{"compound": "V_O defect in the interface region of a-HfO2 on a-InGaZnO4", "system": "interface 1, depth 0.0 Å into a-HfO2, CN(Hf) = 2, CN(In) = 1, CN(Zn) = 1", "method": "TASK", "remark": "one site in one model; shallow levels aren't counted; includes a wider rearrangement of the stack; a lower structure may be missing", "equilibrium charge state over the entire bandgap of amorphous InGaZnO4 [e]": 2}
{"compound": "Al_Ga near the a-SiO2/a-InGaZnO4 interface", "system": "depth in a-InGaZnO4 = 2.6 Å, relative to interface 1", "method": "HISS", "remark": "one site in one model; shallow levels aren't counted", "equilibrium charge state over the entire bandgap of amorphous InGaZnO4 [e]": 0.00}
{"compound": "an O vacancy with added F near the interface of amorphous Al2O3 on amorphous InGaZnO4", "system": "0.6 Å into the amorphous Al2O3 from interface 1", "method": "HSE", "remark": "one site in one model; shallow levels aren't counted", "equilibrium charge state over the entire bandgap of amorphous InGaZnO4 [e]": 1}